Calculated properties

HSE06 gives Bi_Sb in MgPt7Sb2P2 (space group No. 12) (1 in every 8 substituted) (remark: doubtful) a density of electronic states g(E) within roughly 0.4 eV on either side of the Fermi level of 0.328 states/eV per atom.

SOGGA predicts that WSO2 (space group P4/mmm) has a computed energy gap of 0.00 eV.

PBEsol predicts that Cd4HgS2Se3 (space group No. 8) has a cell volume per atom of 27.0 Å3/atom.

r²SCAN predicts that the Pb7Se6Te (1 0 0) surface (space group No. 12) (thickness t = 13.6 Å) has a computed direct gap Eg,dir of 1.205 eV.

PET-MAD-S 1.6 (machine-learned potential) predicts that La2RhSn4 (space group No. 38) (remark: without LO-TO splitting) has a maximum zone-center phonon frequency (no LO-TO splitting) of 214 cm⁻¹.

PBEsol predicts that YNbN2O (space group Pmc21) has a formation energy of -1.95 eV per atom.

PBEsol predicts that the (11-20) surface of PtNi3Al6 (space group P3m1) (4.1 Å film) has a density of electronic states g(E) within roughly 0.2 eV on either side of the Fermi level of 0.747 states/eV per atom.

rVV10 predicts that a two-dimensional (2D) nanosheet of SrCaI4 (space group No. 10) (1 ML) has a computed energy gap of 3.78 eV.

vdW-DF3-opt1 gives Au3AgSn3 (space group No. 148) (remark: doubtful: it includes the strain energy of another functional's geometry) a formation energy of -0.09 eV per atom.

PBEsol gives the (11-20) surface of HfNbCS (space group P-6m2) (5.0 Å film) an average nearest-neighbor distance ⟨dNN⟩ of 2.259 Å, a film thickness t from the outermost nuclear positions of 3.815 Å and a shortest interatomic contact of 2.139 Å.

HISS predicts that InSnGaTe3 (space group No. 42) has a computed energy gap of 0.00 eV.

mTASK gives a two-dimensional (2D) nanosheet of In2Te5 (space group No. 12) (4 ML) a computed direct gap Eg,dir of 1.696 eV.

PBEsol gives Ba3AsClBr2 (space group No. 123) a cell volume per atom of 38.7 Å3/atom.

MS2 gives BaMgAuSiGe (space group No. 20) (remark: doubtful: it includes the strain energy of another functional's geometry) a formation energy referenced to the I-4m2 phases of BaMgAuSi2 and BaMgAuGe2 of 6.564 meV atom⁻¹.

MACE-MPA-0 (machine-learned potential) predicts that a neutral As-on-Ga antisite (site 2 of 3) in Ga3AlN2As2 (space group Cm) (32-atom cell, from the pure elements) has an energy of formation of 1.37 eV.

SevenNet-l3i5+D3(BJ) (machine-learned potential) gives the LiNbFeSn (1 1 0) surface (space group No. 216) (thickness t = 8.6 Å) a surface formation energy of 1.72 J m⁻².

MACE-MPA-0 (machine-learned potential) gives the (001) surface of InAlSe2 (space group C2/c) (9.8 Å film) a surface formation energy of 0.37 J m⁻².

optB88-vdW gives the HfB (0 0 1) surface (space group No. 63) (thickness t = 11.2 Å) a density of electronic states g(E) within roughly 0.2 eV on either side of the Fermi level of 0.583 states/eV per atom.

PBEsol gives a (001)-oriented slab of Fe5Co6Al (~12 Å slab cut parallel to the {110} planes of the cubic parent structure) a net magnetic moment μ of 1.88 μB per atom.

PBEsol predicts that Se substituting for Te in Zr6RuTe2 (space group P31m) (1 in 6) has an energy of substitution of -0.52 eV.

PET-OMat-S (machine-learned potential) predicts that Ag_Au in Mn2AuS4 (space group No. 227) (1 in every 4 substituted) has an energy of substitution of -0.23 eV.

HSE06 gives the (110) surface of ScAg8 (space group I4/mmm) (12.2 Å film) an E_vac − EF of 3.97 eV.

PET-OMat-S (machine-learned potential) predicts that CaSn2Bi2 (space group No. 166) has a C44 of 23.76 GPa, a Poisson's ratio from the Hill-averaged bulk and shear moduli of 0.264, an aggregate compressional wave velocity VP of 2.908 km/s, a transverse sound velocity vt of the polycrystalline aggregate of 1.648 km/s and a Debye temperature from elastic constants of 169.4 K.

LDA gives the PdZn8 (1 0 0) surface (space group No. 139) (thickness t = 8.1 Å) (remark: doubtful: it includes the strain energy of another functional's geometry) a surface formation energy of 1.72 J m⁻².

HSE06 predicts that BeCu2SnTe4 (space group No. 82) has a computed widest band gap in the vicinity of the Fermi level of 0.912 eV and a computed energy gap between occupied and unoccupied states of 0.912 eV.

PBEsol gives Zr5FePt2 (space group No. 55) a cell volume per atom of 19.1 Å3/atom.

HSE06 predicts that the (0001) surface of La2Pd6Al (space group R-3m) (11.6 Å film) has a density of electronic states g(E) within roughly 0.2 eV on either side of the Fermi level of 0.257 states/eV per atom.

LDA gives CoPd3 (space group P4/mmm) a density of electronic states g(E) within roughly 0.2 eV on either side of the Fermi level of 1.112 states/eV per atom, an average vF of 3.352 10⁵ m/s, an electron spin polarization in an energy window around EF of -49.93 % and a maximum local spin moment of 1.963 μB. Experiment gives CoPd3 (phase not stated) an ordered moment of 1.92 μB (for Co, neutron diffraction).

BLYP gives the LaNiGe (1 0 0) surface (space group No. 129) (thickness t = 10.5 Å) (remark: doubtful: it includes the strain energy of another functional's geometry) a surface formation energy of 0.74 J m⁻².

r²SCAN+rVV10 predicts that Ta_Ti (site 2 of 2) in Ti8GaC4 (space group No. 12) (1 in every 16 substituted) has a density of electronic states g(E) within roughly 0.4 eV on either side of the Fermi level of 0.531 states/eV per atom.

PBEsol+SOC gives a two-dimensional (2D) nanosheet of CoC4N2H4Cl2 (space group No. 65) (1 ML) a net magnetic moment μ of 0.23 μB per atom.

optB88-vdW gives InGaAs2 (space group No. 38) a density of electronic states g(E) within roughly 0.4 eV on either side of the Fermi level of 0.337 states/eV per atom.